DFT results

hybrid DFT (HSE06) run on Pt2BaS3 (space group P4_12_12) finished: theoretical energy gap = 2.32 eV